Simulation summary

Formula, Case, Theory, Remark, Result
SiHCl3* → SiHCl2* + Cl* reaction on PF3-precovered (3.1 PF3/nm²) RuSi(110) of CsCl type with Ru/Si termination, 0.97 nm² surface supercell, harmonic transition-state theory on RPBE//rev-vdW-DF2, "the path may rise further; only an estimate, as no saddle converged", "log10 kb (s⁻¹ per site, unit coverages) at 300 °C 4.5; log10 of the reactive uptake coefficient at 300 °C, excluding site blocking by the layer -18.2"
the reaction Al(C2H5)2(hfac)* → Al(C2H5)2* + hfac* on Al/Cu-terminated θ-CuAl2(101), hfac: hexafluoroacetylacetonate, harmonic transition-state theory on RPBE//rev-vdW-DF2, "the surface itself rearranges; the path may rise further; only an estimate, as no saddle converged", "log10 kb (s⁻¹ per site, unit coverages) at 300 °C 8.3"
HCHO(ads) → CH2(ads) + O(ads) on Ir(111) at a PF3 precoverage of 2.9 nm⁻², 1.03 nm² surface supercell, harmonic transition-state theory on optB88-vdW//rev-vdW-DF2, the same calculation in rev-vdW-DF2 missed its lab check on clean surfaces' barriers; an adsorbed state may be short-lived, "log10 kb (s⁻¹ per site, unit coverages) at 300 °C 3.5"
the reaction Ru(CH3C(CH2)CH3)Cl(CO)3* → RuCl(CO)3* + CH3C(CH2)CH3* on Al/Ru-terminated RuAl(110), -, harmonic transition-state theory on rev-vdW-DF2, "this method missed its lab check on barriers; the barrier may be far too high, as the path may not begin at the reactant's lowest pose", "log10 kb (s⁻¹ per site, unit coverages) at 300 °C 0.5"
the reaction PF2* → PF* + F* on Al-terminated NiAl(100), -, harmonic transition-state theory on rev-vdW-DF2, this method missed its lab check on barriers; further bonds break past the saddle, "log10 kb (s⁻¹ per site, unit coverages) at 300 °C 3.0"
RhF* → Rh* + F* on Zn-precovered Rh(111) (11.9 Zn/nm²), 1.01 nm² surface supercell, harmonic transition-state theory on rev-vdW-DF2, "this method missed its lab check on clean surfaces' barriers; the surface itself rearranges; the layer rearranges into a higher form than its reference, and a lower one may exist", "log10 kb (s⁻¹ per site, unit coverages) at 300 °C 10.1"
the reaction SiH4* + F* → SiH3* + HF* on Ru(0001) precovered with 11.8 F per nm², 1.02 nm² cell, harmonic transition-state theory on RPBE//rev-vdW-DF2, "an adsorbed state may be short-lived; the barrier may be too high, as the path starts above the reactants' lowest state; only an estimate, as no saddle converged", "log10 kb (s⁻¹ per site, unit coverages) at 300 °C -11.6"
"loss of an H atom from surface-bound Mo((CH3)3CN)2(N(CH3)2)2, leaving Mo((CH3)3CN)2(CH3NCH2)(N(CH3)2)* and H* on Mo(110) with a 14.3 Si/nm² precoverage", 1.75 nm² surface supercell, harmonic transition-state theory on rev-vdW-DF2, this method missed its lab check on clean surfaces' barriers; the surface itself rearranges; an adsorbed state may be short-lived, "log10 kb (s⁻¹ per site, unit coverages) at 300 °C -2.3"
the reaction Ni(CH3CH(CH2)CH3)(tmeda)Cl* → Ni(CH3C(CH2)CH3)(tmeda)Cl* + H* on Al-terminated Ni2Al3(10-11), tmeda: tetramethylethylenediamine, harmonic transition-state theory on optB88-vdW//rev-vdW-DF2, the same calculation in rev-vdW-DF2 missed its lab check on barriers; a pose with a barely broken bond is lower; further bonds break past the saddle, "log10 kb (s⁻¹ per site, unit coverages) at 300 °C 4.8"
H transfer to the surface (SiH3CH3* → SiH2CH3* + H*) on the Si-terminated Mo3Si(110) slab with a preadsorbed Mo layer of 17.7 atoms nm⁻², 1.35 nm² surface supercell, harmonic transition-state theory on optB88-vdW//rev-vdW-DF2, "the same calculation in rev-vdW-DF2 missed its lab check on clean surfaces' barriers; an adsorbed state may be short-lived; no saddle, as the path falls straight to the products; may be too fast, as any rise to the separated fragments isn't counted; a reactant or product has no intact minimum; further bonds break past the saddle", "log10 kb (s⁻¹ per site, unit coverages) at 300 °C -2.2"
reaction NiCp(NO)* + O* → Ni(NO)* + cyclo[CH(O)CHCHCHCH]* on Ni(111), -, harmonic transition-state theory on RPBE//rev-vdW-DF2, "a ligand is bound by another atom than usual; the barrier may be too low, as DFT didn't follow the whole path; only an estimate, as no saddle converged", "log10 kb (s⁻¹ per site, unit coverages) at 300 °C 3.0"